Calculated properties

| Compound | Space group | Functional | Elastic constant C44 [GPa] | Poisson's ratio (Voigt–Reuss–Hill average) | Calculated Vickers hardness (empirical relation) [GPa] | Polycrystalline longitudinal sound velocity [km s⁻¹] | Transverse elastic wave velocity in the polycrystal [km s⁻¹] | Θ_D (elastic) [K] |
|---|---|---|---|---|---|---|---|---|
| trigonal InGa2Al3P6 | P31m | PET-MAD-S 1.6 (machine-learned potential) | 36.92 | 0.258 | 6.791 | 6.374 | 3.639 | 434.8 |